r2SCAN gives Zn as a dilute alloying solute in C49 TiSi2 [Cmcm, no. 63] (remark: it replaces Si) a solution energy E_sol at solute saturation of 0.01 eV and a ΔV on adding the solute of 0.7 Å³ per solute atom.

r2SCAN predicts that a random alloy of Y5Si2.25Sn0.75 [P63/mcm] has a mixing enthalpy ΔH_mix of 13.1 meV/atom, an alloy interaction parameter of 0.186 eV per shared site, a net spin magnetic moment per atom of 0.04 μ_B/atom, a ρ_calc of 4.81 g/cm³ and a relative excess volume V^E/V_Vegard of 0.1 %.

r2SCAN gives ordered Hf0.2Zr0.8Zn (001) [P4/mmm, no. 123] (outermost layer Zr, subsurface Zn, Zr, Zn and Hf) a workfunction of 4.04 eV.

r2SCAN gives a neutral O vacancy in Sr6HfO8 [Fm-3m] (site 24e at 0.21 0 0, O-rich) an E_f of 6.80 eV.

r2SCAN with HSE06 band edges gives Mn_Sc in Sc2(CN2)3 [R-3c, no. 167] a no. of unpaired e⁻ (charge +1) of 3, a no. of unpaired e⁻ (charge 0) of 4 and a no. of unpaired e⁻ (charge -1) of 5.

HSE06 predicts that Gd3BiO7 (010) [P-1, no. 2] (outermost layer O, subsurface O and 2 O, from the bulk band edges) has an electron affinity (EA) of 3.87 eV.

HSE06 gives Co_Zn in ZnSiAsP [I2_12_12_1, no. 24] a trap level E_t − E_v (0/−) of 1.34 eV and a trap depth E_c − E_t (0/−) of 0.47 eV.

r2SCAN+rVV10 with HSE06 band edges gives F_O in C7H7NO6Sr [P-1, no. 2] (2i site, fractional coordinates 0.35, 0.85, 0.47, in equilibrium with the competing phases the host would decompose into) a formation energy (E_F = E_g/2) of 1.07 eV.